According to DFT (r2SCAN), BaGa2GeS6 (P1) has a position of the strongest Raman peak of 305 1/cm, a percentage of the total Raman spectral area in the strongest line of 31, a scattering efficiency of the most intense Raman band of 1000 ×10⁻⁹ per cm per sr, a total Raman scattering efficiency S of 3400 ×10⁻⁹ per cm per sr and an average high-frequency dielectric constant ε∞ of 5.29.